Computed values

## (100)-oriented orthorhombic Hf0.5Zr0.5O2 on amorphous SiO2, O atom (bonded to 2 Hf at 2.08 to 2.22 Å and 1 Zr at 2.11 Å; 4.0 Å from the defect's centre; 4.6 Å into the orthorhombic Hf0.5Zr0.5O2 from the interface) at interstitial H (charge -1; 4.2 Å into the orthorhombic Hf0.5Zr0.5O2 from the interface) in a stack
HSE06 ΔSCF results
remark: atoms' shifts narrowly missed their lab check; one small model of the interface; the alloy is an ordered stand-in
O 1s core-level shift vs. the average line in pristine orthorhombic Hf0.5Zr0.5O2: -0.48 eV

## cluster of 4 Ti atoms on Rh(111), lowest-energy flat-lying configuration
PBEsol results
shortest Ti-Ti bond length in the cluster: 3.25 angstrom
minimum distance to surface Rh atoms: 2.18 angstrom
total Bader charge of the cluster: 4.11 e
Σm_Hirshfeld over the cluster atoms (spin only): 0.0 μB
cluster–support adhesion energy, E_adh (gas-phase cluster fixed in the adsorbed geometry as reference, positive for binding): 23.10 eV

## bare W(110) surface, band of the W-O stretch of O bonded to Mo and W (mixed with the Mo-O stretch of O bonded to Mo and W; one mode per cell) at the reacting site after the step MoO2Cl2 → MoO2Cl* + Cl*, 1.1 nm² supercell
PBEsol results
remark: not checked against measurements; the product may have lower forms
IR intensity per cell with the field normal to the surface: 9.3 km/mol

## MoP (molybdenum phosphide) (P-6m2), one Cl atom captured by the P monovacancy
r²SCAN results
remark: not checked against measurements
log10 of the vacancy concentration per host atom required to trap 50% of the Cl at 100 °C: -89.5
log10 of the vacancy concentration per host atom required to trap 50% of the Cl at 400 °C: -49.9
log10 of the vacancy concentration per host atom required to trap 50% of the Cl at 800 °C: -31.6

## non-crystalline In-Ga oxide of metal composition In:Ga = 2:1, Ga atom (bonded to 4 O; 3.77 Å from the defect) at interstitial H (charge +1; as a hydroxyl; nearest metals In at 2.6 Å, In at 2.8 Å, In at 2.8 Å, Ga at 3.3 Å and In at 3.6 Å)
r²SCAN results
remark: not checked against measurements; a learned potential made the glass; without the cell's charged background, about 0.2 eV higher per unit of positive charge; with the core hole its sign may differ
initial-state Ga 1s core-level shift (CLS) from the mean Ga binding energy in the defect-free film: 0.17 eV
initial-state gallium 1s core-electron binding energy minus that of the same atom without the defect: -0.23 eV

## hydroxylated α-cristobalite SiO2(101) (single silanols, 4.9 OH/nm²), reaction O-H* + SiMe4 → O-SiMe3* + CH4 (first ligand exchange), 1.63 nm² surface cell
r2SCAN+rVV10 results
remark: not checked against measurements
reactant Ead (negative for exothermic adsorption): -0.43 eV
final-state energy with the by-product desorbed, referenced to the isolated reactants: -1.58 eV
ΔE (separated reactants → adsorbed products, before desorption): -1.78 eV
gaseous product desorption energy: 0.20 eV

## InGaZnO4:B (R3m) at a doping concentration of 7.7×10²⁰ cm⁻³ (6.25% of In replaced), Ga and Zn each in their own layers, supercell of neutral dopants, lattice constants from undoped r2SCAN, 3m dopant site, SOC not included
TASK on r2SCAN geometries results
remark: not checked against measurements; another form is close in energy, and other methods may prefer it
shift of the valence band maximum on doping, referenced to the host atomic cores: 0.024 eV
VBM spectral weight: 97 %
boron character of the valence band edge: 0.0 %
doping-induced conduction band edge shift (aligned at the host cores): -0.006 eV
spectral weight retained by the conduction band edge: 96 %
percentage contribution of boron to the conduction band minimum (CBM): 0.3 %

## hydroxylated (001) face of monoclinic-phase HfO2 bearing 7.6 bridging OH groups per square nanometer, surface Hf atom (bonded to 5 O, and to F of the adsorbate; 1.2 Å below the adsorbate-free surface's top heavy atom) beside reacted XeF2 (split into Xe (with no bond to the surface) and 2 × F (on Hf)), coverage 0.95 × 10¹⁴ cm⁻²
r2SCAN ΔSCF on r2SCAN+rVV10 geometries results
remark: its lab check passed, but had no case like this; other products may be lower; less sure for a transition metal in a compound
EB(Hf 4f7/2) − EB(substrate Hf 4f7/2): 0.47 eV
initial-state Hf 4f7/2 chemical shift referenced to the substrate signal: 0.15 eV
final-state term of ΔEB(Hf 4f7/2) relative to the substrate peak: 0.32 eV

## HNMe2 adsorbed on fluorinated bixbyite Y2O3(111), with 9.3 F per nm², non-dissociative adsorption, θ = 0.52 nm⁻²
r2SCAN+rVV10 results
remark: not checked against measurements; one of several forms of this termination
adsorption energy E_ads (negative = exothermic): -1.17 eV

## short-circuited TiN(111)/wz-Al0.67Sc0.33N(0001)/TiN(111) heterostructure with each electrode terminated by its Ti plane, 8 cation planes thick, ordered alloy with zigzag chains of the rarer cation, rock-salt TiN strained to fit the film, abrupt single-domain model, polarized from bottom to top, with one added H atom in the layer of cation plane 2 from the bottom, one per 55 Å², neutral cell, planes counted from the interface that the polarization points away from
r2SCAN+rVV10 results
remark: not checked against measurements; the electrode is strained by up to 5.6%
layer-projected DOS at the Fermi energy, cation layer 7: 0.0058 per eV per cation
layer-projected DOS at the Fermi energy, cation layer 8: 0.020 per eV per cation

## heavily doped Si (Fd-3m) with O substituting for 1.56% of the host atoms (7.7×10²⁰ cm⁻³), periodic impurities in the neutral charge state, lattice vectors from r2SCAN before doping, defect point group C2v, SOC off
TASK on r2SCAN geometries results
remark: not checked against measurements
theoretical average position of the impurity-derived gap band with respect to the valence band top: 0.76 eV
theoretical onset of the in-gap impurity band (VBM set to zero): 0.56 eV
theoretical energy above the VBM of the top of the impurity band in the bandgap: 0.98 eV
filling factor of the impurity band within the energy gap: 0.0 %
dopant (O) contribution to the in-gap defect band: 2 %
proportion of the impurity-induced gap states on the oxygen atom's nearest neighbours: 49 %

## ferroelectric lithium niobate, iron substitutional on niobium (Fe_Nb), optimal growth conditions for doping, Fe at -2.64 eV and Nb at -7.72 eV on a chemical-potential scale where the pure elements are 0
r2SCAN with HSE06 band edges results
remark: an unsure finite-size correction; not checked against measurements
E_form at the VBM (q = +7): -4.12 eV
E_form at the VBM (q = +6): -4.83 eV

## the reaction Ni(acac)2* + H* → Ni(acac)* + Hacac* on Al/Ni-terminated NiAl(110) precovered with 11.0 H per nm², 1.64 nm² cell, Hacac: acetylacetone (enol), acac: acetylacetonate
rev-vdW-DF2 results
remark: this method missed its lab check on clean surfaces' barriers; a lower path, on which other bonds change too, may exist; only an estimate, as no saddle converged
Ea relative to separately adsorbed reactants: 1.05 eV

## zircon-type hafnium silicate, phosphorus-titanium pair (P_Si–Ti_Hf), charge -1, spin 1, about Cs symmetry, nucleus: O with 1 Si at 1.60 Å, 1 Hf at 2.12 Å and 1 Ti at 2.13 Å, 2.13 Å from the atom with the most spin
r2SCAN on HSE06 geometries results
remark: in a test radical the isotropic part was over 25% off the all-electron value
¹⁷O isotropic hyperfine coupling constant: 2.64 MHz
A_dip(¹⁷O) (A∥ = A_iso + 2A_dip): -0.04 MHz

## a shorted capacitor of polar (Pca21) Hf0.5Zr0.5O2 (001) between W(110) electrodes, 8 cation planes thick, ordered alloy, at +2% biaxial strain, bcc W strained to fit the film, abrupt single-domain model, polarization counted from cubic fluorite
PBEsol with a finer k-mesh on r2SCAN+rVV10 geometries results
remark: the same calculation in r2SCAN+rVV10 missed its lab check; includes any change in the interface's bonding
ΔΦB for electrons (P away from electrode − P toward electrode): -0.60 eV

## BN (F-43m), vanadium (V, which isn't a vacancy) on B's site, charge +1, spin 1/2, about D2d symmetry, nucleus: B with 4 N at 1.53 to 1.57 Å, 2.63 Å from the atom with the most spin, mean of 8 alike
PBEsol on HSE06 geometries results
remark: not a gapped ground state in this method
isotropic ¹¹B hyperfine coupling constant: 11.4 MHz
axial part b of the boron-11 hyperfine tensor (where A∥ = a + 2b): 1.63 MHz
¹¹B nuclear quadrupole coupling eQV_zz/h: -0.42 MHz
net spin within the atom's Voronoi cell: 0.008 electrons